Computed values

| compound | symmetry | system | method | remark | result |
|---|---|---|---|---|---|
| 1T-niobium diselenide | - | point defect Sb_Nb, 1-in-9 replacement | r2SCAN+D3(BJ) | - | lattice constant a 3.555 Å; lattice constant c 6.159 Å; mean distance from the doped site to its 6 nearest neighbours 2.659 Å; change in volume per atom 2.752 % |
| MnPd2Ga | P4/mmm | point defect Ag_Pd, 1-in-16 replacement | GGA-PBEsol | - | lattice constant a 3.962 Å; lattice constant c 3.638 Å; mean distance from the doped site to its 12 nearest neighbours 2.752 Å; change in volume per atom 0.485 % |
| Nb2VSe4 | C2/m | - | r2SCAN meta-GGA | not the ground state | lattice constant a 13.81 Å; lattice constant b 3.536 Å; lattice constant c 6.342 Å; density 6.584 g/cm³; mean distance to the nearest neighbour 2.584 Å; β of the conventional cell 115.8 ° |
| ordered Al0.25Sc0.5In0.25N | P2/m | - | r2SCAN meta-GGA | - | lattice constant a 5.382 Å; lattice constant b 3.169 Å; lattice constant c 5.487 Å; density 5.418 g/cm³; mean distance to the nearest neighbour 2.185 Å; mean distance from In to its 6 nearest neighbours 2.260 Å |